Calculated properties

InCuLa2Se5 (space group Pnma) was studied in r²SCAN, where its formation energy per atom equals -1.55 eV atom⁻¹.